First-principles data

Within r2SCAN+U, monoclinic O₇Si₂Ti₂ (space group No. 14) is found to have a B_0 of 159 GPa.